{"formula": "substrate-free HfO2 film 6 cation layers thick, cut parallel to the (001) plane of the monoclinic P21/c crystal", "case": "with 3 H2O taken up on each face per 26 Å² cell", "xc": "HSE06 on r2SCAN+rVV10 geometries", "remark": "not checked against measurements; some molecules are loosely bound and turn easily; sensitive to the arrangement of H; the k-mesh can miss a band edge", "ionisation energy (mean of both faces) [eV]": 7.82, "electron affinity (mean of both faces) [eV]": 2.03, "calculated band gap (counting any surface states) [eV]": 5.79}
{"formula": "a free-standing (001) film of 6 cation layers cut from tetragonal (P42/nmc) ZrO2", "case": "indexed on a 3.6 × 3.6 × 5.2 Å cell, with 2 HCl taken up on each face per 26 Å² cell", "xc": "r2SCAN+rVV10", "remark": "not checked against measurements; sensitive to the arrangement of H; the k-mesh can miss a band edge", "ionisation energy (mean of both faces) [eV]": 8.14, "electron affinity (mean of both faces) [eV]": 4.55, "calculated band gap (counting any surface states) [eV]": 3.58}
{"formula": "a free-standing (100) film of 3 cation layers cut from monoclinic (P21/c) Hf0.5Zr0.5O2", "case": "Hf and Zr in alternate planes, bare", "xc": "r2SCAN+rVV10", "remark": "the same calculation in HSE06 missed its lab check; it may have no barrier to the lower form; only metastable; the k-mesh can miss a band edge", "ionisation energy (from the bulk band edge, face with the higher vacuum level) [eV]": 7.98, "ionisation energy (from the bulk band edge, face with the lower vacuum level) [eV]": 6.83}